monoclinic HfNi3Si2 (C2/m, #12) by r²SCAN → calculated density 8.87 g cm⁻³, decomposition energy (negative if stable) 14 meV/atom, cohesive energy (E_coh) 5.67 eV atom⁻¹, DOS at the Fermi level 0.46 per eV per atom
tetragonal HfTiRh2 (P4/mmm, #123) by r²SCAN → ΔE_f -0.83 eV atom⁻¹
monoclinic Ag24NbSb7S32 (Cm, #8) by r2SCANh → ΔE_f -0.26 eV atom⁻¹
Cu2In2TeS3 (C2), interstitial Cl by r2SCAN, against HSE06's band edges → defect donor level below the conduction band edge 0.51 eV, acceptor ionisation energy (E_A − E_V) 0.78 eV, energy separation between the deepest defect level and the nearest band edge 0.51 eV
cubic silver iodide (F-43m, #216) by r²SCAN → magnetic moment 0.00 μB per atom
orthorhombic MnFe3Ga2 (Cmmm, #65) by r²SCAN → cell volume per atom 12.8 Å^3/atom
monoclinic Ca5ZnO6 (C2/m, #12), neutral calcium vacancy by r2SCAN+rVV10 → change in total cell magnetization due to one vacancy 1.98 μ_B
CsCl-type LaAg(211) (Pm-3m, #221) by r²SCAN → workfunction 2.84 eV